Calculated properties

| Formula | Symmetry | Theory | Result |
|---|---|---|---|
| tetragonal FrReF<sub>8</sub> | No. 129 | HSE06 | calculated E<sub>g</sub> 3.7 eV |
| monoclinic Ba<sub>3</sub>AuGa | No. 12 | r²SCAN | site-resolved magnetic moment (Au) -0.03 Bohr magnetons |
| AgHgF4 | I4/mcm | r²SCAN | mean net atomic charge of Ag from Bader analysis 1.27 e; mean net atomic charge of Hg from Bader analysis 1.40 e; mean net atomic charge of F from Bader analysis -0.67 e |
| tetragonal ScPd<sub>2</sub>Ge<sub>3</sub> | No. 139 | r²SCAN | mean net atomic charge of Sc from Bader analysis 1.63 e; mean net atomic charge of Pd from Bader analysis -0.78 e; mean net atomic charge of Ge from Bader analysis -0.02 e |